Computed values

orthorhombic HfSiTi (Pnma, no. 62), (010) slab, d_slab = 7.3 Å
functional: DFT-PBEsol
vacuum work function: 3.8 eV